DFT results

crystal, symmetry, method, calculated band gap [eV]
Ba4Ti3SnO12, Cm, HSE06 hybrid DFT, 3.87
In4As2Se3, Imm2, DD-RSH-CAM with spin-orbit coupling, 1.12